Cd₂B₂O₅ in No. 2 by r2SCAN+rVV10 → mass density 5.22 g/cm^3, E_compound − E_competing phases 7 meV per atom, cohesive energy 5.37 eV atom⁻¹
Rb₂TiSi₃O₉ in No. 176 by r²SCAN → mass density 3.60 g/cm^3, E_compound − E_competing phases -36 meV per atom, cohesive energy 6.02 eV atom⁻¹
intermetallic LaPt₅ in No. 191 by r²SCAN → mass density 16.52 g/cm^3, E_compound − E_competing phases -109 meV per atom, cohesive energy 6.22 eV atom⁻¹, N(E_F) 0.65 per eV per atom
AlPS₄ in No. 112 by r²SCAN → mass density 2.01 g/cm^3, E_compound − E_competing phases -42 meV per atom, cohesive energy 3.83 eV atom⁻¹